DFT results

| crystal | system | theory | remark | O K-edge XAS onset energy averaged over 37 sites (at a cross section of 0.25 Mb, broadened by 1 eV, aligned to the experimental ZnO peak) [eV] | O K-edge XANES onset energy (minimum across 37 sites, 0.25 Mb cross-section criterion, 1 eV broadening, energy scale aligned with the measured ZnO peak) [eV] | photon energy at which the O K-edge absorption cross-section rises to 0.25 Mb (highest of 37 sites, 1 eV broadening, calibrated on the experimental ZnO peak) [eV] | standard deviation (1σ) of the O K-edge absorption onset over 37 sites [eV] | site-averaged oxygen K-edge X-ray absorption onset for the 7 atoms bound to 1 gallium and 2 zinc (taken at 0.25 Mb after 1 eV broadening and calibration to the experimental peak of ZnO) [eV] | 6-site average of the K-shell photoabsorption threshold E$_{th}$ of O in 2-fold In coordination (0.25 Mb crossing, 1 eV smearing, calibrated to the experimental ZnO peak position) [eV] |
|---|---|---|---|---|---|---|---|---|---|
| low-density amorphous InGaZnO$_4$ (5.53 g/cm³) | hydroxyl's O at interstitial H (charge +1) | r2SCAN with a full core hole | such values missed their lab check; a learned potential made the glass; some sites aren't minima in HSE06; some sites include a lasting rearrangement of the glass | 533.43 | 532.38 | 534.52 | 0.54 | 534.09 | 533.03 |